Computed values

crystal & theory & remark & work function of the metal surface exposed by separating the interface [eV] \\
\hline
Al$_2$O$_3$ with a crystalline Zr$_3$WC$_4$ metal gate, with 7 interfacial O atoms per nm² & r2SCAN & a learned potential made the glass & 4.703 \\